Simulation summary

Calculations on the reaction Ir(EtCp)(chd)* → Ir(cyclo[C(CHCH3)CHCHCHCH])(chd)* + H* on Ir(111) precovered with 5.0 O per nm² (1.61 nm² cell, chd: 1,3-cyclohexadiene) with harmonic transition-state theory on r2SCAN+rVV10//rev-vdW-DF2 (remark: the same calculation in rev-vdW-DF2 missed its lab check on clean surfaces' barriers; an adsorbed state may be short-lived; may be too fast, as any rise to the separated fragments isn't counted) yield a log10 of the rate constant of the forward reaction in s⁻¹ at 200 °C of 8.8, a log10 of the rate constant of the forward reaction in s⁻¹ at 300 °C of 9.4 and a log10 of the rate constant of the forward reaction in s⁻¹ at 400 °C of 9.9.

With harmonic transition-state theory on r2SCAN+rVV10//rev-vdW-DF2, we obtain for the reaction CHCCC* → CHC* + C2* on Ru(0001) (remark: the same calculation in rev-vdW-DF2 missed its lab check on barriers) a log10 of the rate constant of the forward reaction in s⁻¹ at 200 °C of -0.2, a log10 of the rate constant of the forward reaction in s⁻¹ at 300 °C of 2.0, a log10 of the rate constant of the forward reaction in s⁻¹ at 400 °C of 3.6 and a log10 of the reverse reaction rate per site in s⁻¹ at unit coverages and 300 °C of -0.8.

Calculations on the surface reaction CH$_2$N_ads → CH$_2$_ads + N_ads on single-crystal Mo(111) with harmonic transition-state theory on rev-vdW-DF2 (remark: this method missed its lab check on barriers) yield a log10 of the rate constant of the forward reaction in s⁻¹ at 200 °C of 6.3, a log10 of the rate constant of the forward reaction in s⁻¹ at 300 °C of 7.5, a log10 of the rate constant of the forward reaction in s⁻¹ at 400 °C of 8.4 and a log10 of the reverse reaction rate per site in s⁻¹ at unit coverages and 300 °C of 2.0.

With harmonic transition-state theory on r2SCAN+rVV10//rev-vdW-DF2, we obtain for the reaction Rh(CH2CHCH2)3* → Rh(CH2CHCH2)2* + CH2CHCH2* on Rh(111) precovered with 5.1 O per nm² (1.57 nm² cell) (remark: the same calculation in rev-vdW-DF2 missed its lab check on clean surfaces' barriers; only an estimate, as no saddle converged; the slab's lower magnetic state isn't used; may be too fast, as any rise to the separated fragments isn't counted) a log10 of the rate constant of the forward reaction in s⁻¹ at 200 °C of 7.8, a log10 of the rate constant of the forward reaction in s⁻¹ at 300 °C of 8.6 and a log10 of the rate constant of the forward reaction in s⁻¹ at 400 °C of 9.2.

Calculations on the reaction SiH3Br* → SiH2Br* + H* on Si-terminated tetragonal MoSi2(112) with harmonic transition-state theory on r2SCAN+rVV10//rev-vdW-DF2 (remark: the same calculation in rev-vdW-DF2 missed its lab check on barriers) yield a log10 of the rate constant of the forward reaction in s⁻¹ at 200 °C of 8.0, a log10 of the rate constant of the forward reaction in s⁻¹ at 300 °C of 8.6, a log10 of the rate constant of the forward reaction in s⁻¹ at 400 °C of 9.0, a log10 of the reverse reaction rate per site in s⁻¹ at unit coverages and 300 °C of -1.7 and a log10 of the reactive sticking coefficient at 300 °C of -3.5.

Calculations on the reaction Ni(Me-amd)* → Ni(CH3NC(CH3)NCH2)* + H* on Ni-terminated δ-Ni2Si(100) (axes b < a < c) (Me-amd: N,N'-dimethylacetamidinate) with harmonic transition-state theory on r2SCAN+rVV10//rev-vdW-DF2 (remark: the same calculation in rev-vdW-DF2 missed its lab check on barriers; the barrier may be too low, as DFT didn't follow the whole path) yield a log10 of the rate constant of the forward reaction in s⁻¹ at 200 °C of 4.9, a log10 of the rate constant of the forward reaction in s⁻¹ at 300 °C of 6.3, a log10 of the rate constant of the forward reaction in s⁻¹ at 400 °C of 7.3 and a log10 of the reverse reaction rate per site in s⁻¹ at unit coverages and 300 °C of 7.4.